B2 RuTi in Pm-3m, yttrium-for-titanium substitution, 1 in 16 by hybrid DFT (HSE06) (remark: doubtful: it includes the strain energy of another functional's geometry) → energy of substitution 2.03 eV
InLa3NiS7 in P63, antimony-for-sulfur substitution (site 1 of 3), 1 in 14 by r2SCAN+rVV10 (remark: not the ground state) → energy of substitution 4.42 eV
GaRu2Sc4Zn in R-3m, aluminum-for-zinc substitution, 1 in 4 by r2SCAN+D3(BJ)-ATM → energy of substitution -0.18 eV
BiLa6Sb3Te2 in P-1, barium-for-lanthanum substitution (next to 1 Bi, 3 Sb and 2 Te), 1 in 18 by WC (remark: doubtful: it includes the strain energy of another functional's geometry) → energy of substitution 0.11 eV